Formula; Symmetry; System; Functional; Remark; Result
CoCu2Al4; Cm; -; DFT-r2SCAN; -; formation energy -0.18 eV per atom
ZnAu₂Y₃; -; (110)-oriented slab, t ≈ 13 Å, outermost Au atoms replaced with Li; DFT-HSE06; -; calculated band gap 0.00 eV
SnZn₂S₄; #111; -; DFT-HSE06; -; "onset of strong absorption (10 per μm) 3.729 eV; reflectance at 589 nm 17.31 %; refractive index at 589 nm 2.425; extinction coefficient at 589 nm 0.000; refractive index at 193 nm 3.184; extinction coefficient at 193 nm 1.558"
cubic magnesium hexafluorozirconate; -; vanadium replacing Zr, substitution level 1/4; DFT-HSE06; -; "calculated gap between filled and empty levels 3.478 eV; net spin moment of the cell 1 μB; largest spin moment on one atom 0.963 μB"
Mg3Ir2RhIn3; P-62m; (10-10) surface, 6.6 Å film; SCAN+rVV10; -; calculated band gap 0.00 eV
SnV₈; #139; (101) face, 8.6 Å slab; HISS; -; density of states within about 0.2 eV of the Fermi level 0.559 states/eV per atom
antiferrodistortive strontium titanate; -; point defect In_Sr, substitution level 1/8; MS-B86bl; doubtful: the cell's symmetry or starting geometry may have kept it from a lower structure; "net spin moment of the cell 0.469 μB; largest spin moment on one atom 0.061 μB"
CoPt3Ni3; -; (010) film, about 7 Å thick (on the ordered crystal's own axes); DFT-HSE06; -; net magnetic moment 0.85 μB per atom
AlPtCaSr; #160; (112̄0) face, 8.6 Å slab; DFT-PBEsol; doubtful; density of states within about 0.2 eV of the Fermi level 0.745 states/eV per atom
AuMgF₅; #2; point defect Va_F× (site 2 of 3), supercell of 28 atoms; DSH; doubtful; calculated widest gap near the Fermi level 6.231 eV
CsPO₂H₂; #62; (100) face, 12.7 Å slab; DFT-HSE06; -; calculated smallest direct gap 6.055 eV
InScSr; -; (100)-oriented slab, around 7 Å in thickness, indices relative to the ordered structure's axes, outermost In exchanged for Mg; DFT (LDA); -; density of states within about 0.2 eV of the Fermi level 1.405 states/eV per atom
NiBa₄; #43; point defect Va_Ni×, Ni-rich limit, 30-atom supercell; r²SCAN+rVV10; doubtful: it includes the strain energy of another functional's geometry; formation energy -0.20 eV
Gd2CuPtAl8Ge4; C2/m; -; DFT-HSE06; -; calculated band gap 0.00 eV
InCaAs; #129; -; DFT-PBEsol; -; formation energy -0.72 eV per atom
tetragonal AgCsCl₂; -; (100) face, 5.0 Å slab; WC; doubtful: it includes the strain energy of another functional's geometry; surface energy 0.16 J/m²